First-principles data

| formula | space group | functional | result |
|---|---|---|---|
| AlAsPSc | Cm, #8 | GGA-PBEsol | energy of formation -0.63 eV per atom |
| C₃In₂ | C2/m, #12 | r²SCAN | density of states within about 0.2 eV of the Fermi level 0.089 states/eV per atom |